Fe adatom on Ag(111) by r2SCAN+rVV10 -> closest Ag separation at the energetically most favourable adsorption site 2.59 Å, adatom z coordinate at its ground-state site, with the clean surface's topmost atom at z = 0 1.92 Å, atoms-in-molecules (AIM) charge at the lowest-energy site 0.36 e, absolute Hirshfeld spin moment of the adatom at its most stable site 3.43 μ_B, hcp versus fcc hollow energy difference, hcp minus fcc 0.014 eV